| crystal | space group | case | method | remark | result |
|---|---|---|---|---|---|
| FeB-type MnB | Pnma | (210) surface | RPBE | - | energy of oxygen adsorption with the revised Perdew–Burke–Ernzerhof (RPBE) functional -0.779 eV |
| YFeSi | P4/nmm | (001) slab | RPBE | relaxed again to a c axis 8% shorter than its try's | energy of oxygen adsorption with the revised Perdew–Burke–Ernzerhof (RPBE) functional -1.54 eV; energy of carbon adsorption with the revised Perdew–Burke–Ernzerhof (RPBE) functional 2.60 eV; carbon adsorption energy minus oxygen adsorption energy calculated with the RPBE functional 4.15 eV |
| HfNbB$_{2}$ | Amm2 | (001) slab | RPBE | - | energy of oxygen adsorption with the revised Perdew–Burke–Ernzerhof (RPBE) functional -1.923 eV |
| TiFePd$_{6}$ | P4/mmm | (112) slab, slab: large | RPBE | - | energy of oxygen adsorption with the revised Perdew–Burke–Ernzerhof (RPBE) functional -0.43 eV |
| Fe$_{4}$AlSi$_{3}$ | P4/mmm | - | RPBE | - | energy of oxygen adsorption with the revised Perdew–Burke–Ernzerhof (RPBE) functional -0.54 eV |
| Ti4MoC5 | R-3m | (10-110) surface | RPBE | - | energy of oxygen adsorption with the revised Perdew–Burke–Ernzerhof (RPBE) functional 0.245 eV |
| YPdGe | Imm2 | (031) slab | RPBE | - | energy of oxygen adsorption with the revised Perdew–Burke–Ernzerhof (RPBE) functional -1.617 eV |
| PbCeN | P4/nmm | (001) slab | RPBE | - | energy of oxygen adsorption with the revised Perdew–Burke–Ernzerhof (RPBE) functional 1.031 eV |
| Pd$_{3}$As | I-4 | (001) slab, slab: large | RPBE | - | energy of oxygen adsorption with the revised Perdew–Burke–Ernzerhof (RPBE) functional 1.49 eV |
| D019 Fe$_{3}$Sn | P6$_{3}$/mmc | (10-10) slab | RPBE | - | energy of oxygen adsorption with the revised Perdew–Burke–Ernzerhof (RPBE) functional -0.019 eV |
| L12 FePd$_{3}$ | Pm-3m | (111) slab | RPBE | - | energy of oxygen adsorption with the revised Perdew–Burke–Ernzerhof (RPBE) functional 0.819 eV |
| Nb$_{2}$Te | C2/m | (001) slab | RPBE | - | energy of oxygen adsorption with the revised Perdew–Burke–Ernzerhof (RPBE) functional -0.26 eV; ΔE$_{ads}$(H$_{2}$O) at the RPBE level -0.25 eV; ΔE_O* − ΔE_H$_{2}$O* from RPBE -0.01 eV |